X2 phase Y₂SiO₅, H at an interstitial site (Hᵢ), under the most favorable growth conditions for the defect by r2SCAN with HSE06 band edges → formation energy with the Fermi level at midgap 1.02 eV
orthorhombic Cs₃AsS₄ (Pnma), vacant Cs site (VCs), growth environment most conducive to this defect, lattice site 4c (0.16, 0.25, 0.09) by r2SCAN+rVV10 with HSE06 band edges (remark: further charges may be stable) → formation energy with the Fermi level at midgap 0.34 eV
alpha-AlAsO₄, antisite Al on the As sublattice (AlAs) by r2SCAN with HSE06 band edges (remark: further charges may be stable) → number of unpaired electrons (q = 0) 2, number of unpaired electrons (q = -1) 1, number of unpaired electrons (q = -2) 0.00
monoclinic La₂AuP₂O (C2/m), (20-3) face, terminated by P over O by r2SCAN → surface energy σ 0.70 J/m^2
wolframite-type MgMoO₄, neutral vacant Mo site (VMo), Mo-rich limit by r2SCAN → E_f 13.16 eV
tetragonal CaBiCr₂O₈ (I-4m2), (101) face, terminated by Bi over 2 O and, on the other side, terminated by Ca over 2 O by r2SCAN → averaged surface energy E_surf 0.52 J/m^2, directionally averaged mean tensile surface stress f -0.1 N/m
AgGaTe2 (I-42d), Te on Ga's site by HSE06 → (1+/0) donor level above the valence band 0.55 eV, (1+/0) donor level below the conduction band 0.73 eV, (0/1−) acceptor level above the valence band 0.65 eV, (0/1−) acceptor level below the conduction band 0.63 eV
SbN2F5 (Immm), (010) surface, ending in 2 F over N, from the bulk band edges by r2SCAN+rVV10 → electron affinity χ 5.78 eV
orthorhombic Cs₃AsSe₄ (Pnma), (011) face, terminated by Se over Cs, from the bulk band edges by r2SCAN+rVV10 → ionization potential 4.90 eV
VS2 (Fmm2) by r2SCAN+rVV10 → monolayer electron affinity 5.82 eV, single-layer total magnetization 1 μB per formula unit, monolayer thickness t (top to bottom atomic plane) 2.96 Å, repeat distance per layer in the bulk 6.15 Å, closest atomic contact between neighboring layers 3.57 Å
monoclinic InGaZnO₄ (P2/m), Ga-site Sn adjacent to Ga-site Al (SnGa–AlGa), ordered alloy structure by r2SCAN → lowest energy found relative to the nearest-neighbour configuration for defects 4.51 Å apart in charge state +1 0.02 eV, lowest energy found relative to the nearest-neighbour configuration for defects 4.61 Å apart in charge state +1 0.03 eV
tetragonal BaSr₃S₄ (P4/mmm), (110) face, terminated by BaSr₃S₄ over BaSr₃S₄, from the bulk band edges by HSE06 → electron affinity χ 1.79 eV
low quartz (SiO₂), H at an interstitial site adjacent to O-site F (Hᵢ–F_{O}) by HSE06 (remark: the host may rearrange around F_O(0)) → pair binding energy (neutral pair from neutral constituents, > 0 is attractive) 4.43 eV
rhombohedral Sr₇Zr(BO₃)₆ (R-3), O interstitial (Oᵢ), under the most favorable growth conditions for the defect by r2SCAN with HSE06 band edges (remark: further charges may be stable) → formation energy with the Fermi level at midgap 1.30 eV
YSc3O6 (Ia-3), Mg on Y's site by HSE06 (remark: further charges may be stable) → (2+/1+) double donor level above the valence band 0.38 eV, (2+/1+) double donor level below the conduction band 5.05 eV, (1+/1−) transition level above the valence band 0.74 eV, (1+/1−) transition level below the conduction band 4.69 eV
trirutile MgTa₂O₆, (110) face, terminated by 2 O over O by r2SCAN → surface energy σ 1.16 J/m^2